HfCoSi₂(100) surface in Cmcm, orthorhombic, t_film = 9.3 Å; GGA-PBEsol; work function: 4.57 eV
Ta₂WTiC₄, thin (100)-oriented layer, thickness ≈ 9 Å; HSE; work function: 3.62 eV
V₄MnAl(110) surface in P4/mmm, tetragonal, t_film = 4.2 Å; r²SCAN+rVV10; work function: 4.65 eV
discandium carbide(10-10) surface in P-3m1, trigonal, t_film = 14.2 Å; WC; work function: 2.77 eV
Ta₂WCo₉, thin (0001)-oriented layer, approx. thickness: 12 Å, orientation: {111} (parent cubic basis); GGA-PBEsol; work function: 5.08 eV
Ca4PtAu in P4/mmm, (101) surface, 4.0 Å film; vdW-DF-C09; work function: 1.66 eV
RhPt₃Pd₃(0001) surface in R-3, rhombohedral, t_film = 9.0 Å; GGA-PBEsol; work function: 5.54 eV
YAsS(010) surface in Pnma, orthorhombic, t_film = 9.4 Å; LDA (remark: doubtful); work function: 4.70 eV
Pt2AgCu4 in R3m, (11-20) surface, 6.7 Å film; HSE; work function: 4.39 eV
Hf₂TlC MAX phase(10-10) surface, t_film = 14.3 Å; GGA-PBEsol; work function: 3.67 eV
CeRuSi₃(100) surface in I4mm, tetragonal, t_film = 4.1 Å; r²SCAN; work function: 4.29 eV
Pd₆BBi₂(111) surface in Fm-3m, cubic, t_film = 19.3 Å; vdW-DF; work function: 4.41 eV
RhSn2 in Fm-3m, (311) surface, 11.4 Å film; HSE12s (remark: doubtful); work function: 4.68 eV
Mg₄AgGa₅(101) surface in P4/mmm, tetragonal, t_film = 6.0 Å; r²SCAN (remark: doubtful: the cells may differ in a second way, such as a distortion that only some of them made, so their differences needn't come from the stated change); work function: 4.06 eV
Ra₂YMoO₆(110) surface in Fm-3m, cubic, t_film = 8.9 Å; HSE; work function: 2.78 eV
Mg₂YAs₂, thin (11-20)-oriented layer, thickness: approx. 11 Å, indexing: ordered cell, substitution: In for outermost Mg; r²SCAN; work function: 3.57 eV